First-principles data

Within r2SCAN+rVV10, a surface As atom (bonded to 3 Ga, and to Si of the adsorbate; 0.4 Å below the adsorbate-free surface's top heavy atom) beside reacted SiH2I2 (split into H2ISi (on As) and I (on Ga)) on bare GaAs(110) (coverage 0.74 per nm²) (remark: other products may be lower) is found to have a shortest As-Ga bond distance of 2.45 Å, a longest As–Ga bond of 2.55 Å and an As–Si bond length to the adsorbate of 2.33 Å.